Computed values

formula  symmetry  case  method  result
gallium phosphide  R-3m  biaxially strained by -1% in the (11-20) plane  PBEsol  lowest q = 0 optical phonon frequency ν_opt (minus sign if imaginary) 65.99 cm⁻¹
A15 trivanadium silicide  -  biaxially strained by +0.5% in the (111) plane  PET-MAD-S 1.6 (machine-learned potential)  lowest q = 0 optical phonon frequency ν_opt (minus sign if imaginary) 170.9 cm⁻¹
MoSTe  P-3m1  biaxially strained by -1.5% in the (0001) plane  HSE06  calculated E_g 0.4 eV
VNi3  I4/mmm  keeping the VPd3 lattice  PBE  calculated E_g 0.0 eV
Sn4S5Se3  P3m1  -  PBE+D3(BJ)  electron band mass 0.35 m_0
Ru3NiGeSi3  Pm  -  PBEsol  E_form -0.5 eV per atom
ordered Ge0.5Si0.5O2  Cc  biaxially strained by -1% in the (100) plane  BLYP  electron band mass 0.53 m_0
ZrVN2  P4/mmm  -  PBEsol  DOS within ~0.2 eV of E_F 0.734 states/eV per atom; mean carrier speed at the Fermi energy 4.220 10⁵ m/s; spin polarization around the Fermi energy 33.75 %; largest atomic spin magnetic moment 0.723 Bohr magnetons